Computed values

| Compound | Space group | Functional | Lattice parameter a [Å] | Lattice parameter b [Å] | Unit cell dimension c [Å] |
|---|---|---|---|---|---|
| Sn2BaF5I | Pmma | r²SCAN | 9.256 | 4.252 | 9.382 |